As measured, Al1 B2 (P6/mmm) has a Young's modulus of 500 GPa (single crystal, platelets, tensile, in platelet plane). Al1 B2 (P6/mmm, #191) was studied in GGA-PBEsol, where its DOS within ~0.4 eV of E_F equals 0.123 states/eV per atom, its G_Hill equals 125.5 GPa, its isotropic Young's modulus in the Voigt–Reuss–Hill (VRH) scheme equals 308.5 GPa, its elastic tensor component C11 equals 567.0 GPa, its elastic tensor component C12 equals 98.07 GPa and its elastic tensor component C13 equals 5.25 GPa.